First-principles data

Within HSE06, the iron interstitial (Fe_i) in α-AlF3 [R-3c] (remark: this charge state isn't settled) is found to have a Fe–F nearest-neighbour bond length for charge +2 of 2.02 angstrom and a Fe–F nearest-neighbour bond length for charge +1 of 2.12 angstrom.
the gas-phase reaction ZrCl3(OEt) → ZrHCl3 + MeCHO was studied in r2SCAN-D4//PBE0-D3(BJ) (remark: not checked against measurements), where its reaction enthalpy ΔHr at T = 298 K equals 274.2 kJ mol⁻¹.
The reaction Si2H6(g) + H* → SiH3* + SiH4(g) (exchange with a surface group; the two bonds swap partners) at a surface Ge atom next to Ge on H/Si(001)-(2×1) (slab model with a 2.36 nm² lateral cell) was studied in r2SCAN+rVV10, where its change in activation energy on including ZPE, with the adsorbed state as the initial state equals -0.05 eV, its ZPE correction to the transition state energy, referenced to the separated reactants equals -0.01 eV, its change in zero-point energy on adsorption, before reaction equals 0.04 eV and its ZPE(separated products) − ZPE(separated reactants) equals 0.00 eV.
Within HSE06 ΔSCF on r2SCAN+rVV10 geometries, a C atom (bonded to 3 H and Si; one of 3 alike) of intact adsorbed SiMe3(NMe2) on pristine α-Al2O3(0001) (θ = 0.73 nm⁻²) (remark: not checked against measurements) is found to have a C 1s binding energy shift vs. C bound to 3 H and Si in gas-phase DMATMS of -0.27 eV.
Within rev-vdW-DF2//r2SCAN+rVV10, tricarbonyl(trimethylenemethane)ruthenium adsorbed on a full inhibitor layer of ethanethiol (bound by EtSH → C2H5S* + ½ H2; 6.3 per nm²), less one molecule per cell, on bare ruthenium(0001) (1.57 nm² of surface per supercell) (remark: not checked against measurements) is found to have an energy change on adsorption of the intact molecule (negative if bound) of -0.38 eV.
Within unimolecular rate theory on ωB97M-V//PBE0-D3(BJ), gaseous TaCp(CO)4 (10 Pa in 100 Pa N2) (remark: this method missed its lab check on main-group rates; the fastest channel needs a change of spin, so may be far slower; a ground state's spin is unsure) is found to have an upper bound on the total one-step unimolecular decomposition rate constant, as log10(k/s⁻¹), at 100 °C of -6.0, an upper bound on the total one-step unimolecular decomposition rate constant, as log10(k/s⁻¹), at 200 °C of -0.8, an upper bound on the total one-step unimolecular decomposition rate constant, as log10(k/s⁻¹), at 300 °C of 2.6, an upper bound on the total one-step unimolecular decomposition rate constant, as log10(k/s⁻¹), at 400 °C of 4.9 and a lower-limit temperature for total one-step unimolecular decomposition at 0.01 s⁻¹ of 175 °C.
Within r2SCAN+rVV10, the reaction HfCl4 → HfCl3* + Cl* at a full inhibitor layer of ethanol (bound by EtOH → C2H5O* + ½ H2; 6.7 per nm²), less one molecule per cell, on bare tungsten(110) (1.48 nm² of surface per supercell) (remark: not checked against measurements; from a constrained structure, not a true saddle; the inhibitors move aside, over an unknown barrier; the reference layer relaxed to a lower form; the top may be a constrained point on the way into the layer) is found to have a ΔETS (vs. separated reactants) of 0.00 eV and a change in transition-state energy on inhibition, inhibited minus uninhibited, most favourable site on each surface of 3.02 eV.
The reaction SiHCl(g) → SiHCl* (addition to dangling bonds; the Si atom bridges the two sites) at an atom of a step's edge and a top atom bonded to it (bare Si and bare C) on stepped (000-1) surface of 4H-SiC (bilayer step height), all other surface sites capped by H (slab model with a 2.62 nm² lateral cell) was studied in r2SCAN+rVV10 (remark: other bonds change too), where its difference in zero-point energy between the product and the separated reactants (product minus reactants) equals 0.08 eV.
The hafnium interstitial (Hf_i) in c-Si (lowest-energy configuration for each charge state) was studied in HSE06 (remark: the spin is unsure), where its isotropic elastic dipole in charge state +1 with the Fermi level at the VBM (positive for lattice expansion) equals 8.5 eV.
Mo segregated at the Σ5 (210)[001] symmetric tilt grain boundary in fcc Cu (one impurity atom per 0.86 nm²) was studied in r²SCAN (remark: not checked against measurements), where its E_seg^FS (substitutional site in bulk Cu → as-cleaved surface site, negative = bound) equals 0.39 eV.
GaF3 + SiH2Cl2 → Ga(SiHCl2)F2 + HF (silylation, gas phase) was studied in ωB97X-D3(BJ), where its entropy of reaction at 298 K and 1 bar equals -4.1 J/(mol K) and its reaction zero-point energy change ΔE_ZPE equals -0.9 kJ mol⁻¹.
Within PBEsol on r2SCAN+rVV10 geometries, anatase-type TiO2 containing 1 oxygen vacancy and 1 Ti-site Sr for every 8 formula units (most stable configuration found, fully relaxed cell, P1 symmetry, ideal anatase axes with a ≤ b) (remark: not checked against measurements; the anatase cell is probably only metastable; the anatase cell is partly reconstructed) is found to have an average BEC of O along a of -2.82 e, a bb component of the Born effective charge tensor averaged over O sites of -2.47 e and a mean O Born charge Z* parallel to the c axis of -2.73 e.